Computed values

Crystal & Symmetry & Theory & Cell volume per atom [Å^3/atom] \\
\hline
rhombohedral BaPdZnAl & R3m, no. 160 & r2SCAN+SOC & 25 \\
tetragonal CuCd2GaS4 & I-42m, no. 121 & HSE06 & 22 \\